Calculated properties

| Compound | Symmetry | System | Functional | Result |
|---|---|---|---|---|
| U$_{2}$BiON | I$\bar{4}$m2, no. 119 | - | r2SCAN meta-GGA | volume 19.8 Å³ per atom |
| TlAsO$_{2}$ | Cc, no. 9 | - | DD-r²SCANH with spin-orbit coupling | calculated band gap 3.75 eV |
| HgMgTe$_{2}$ | P$\bar{4}$m2, no. 115 | - | HSE06 hybrid DFT | volume 34.5 Å³ per atom |
| Pb$_{3}$Sc$_{5}$ | P6$_{3}$/mcm, no. 193 | (0001) surface | r2SCAN meta-GGA | surface energy 0.99 J/m² |
| La$_{4}$P$_{2}$Cl$_{3}$ | P$\bar{3}$m1, no. 164 | - | vdW-DF-cx | net moment 0.00 μB per atom |
| Cu$_{5}$Pd$_{2}$Mn | Pbam, no. 55 | - | r2SCAN meta-GGA | energy of formation -0.17 eV per atom |
| ZnB2C8N8 | No. 164 | - | r²SCAN+rVV10 | energy of formation 0.21 eV per atom |
| SnHgAg$_{2}$SeS$_{3}$ | Cm, no. 8 | - | r2SCAN meta-GGA | net moment 0.00 μB per atom |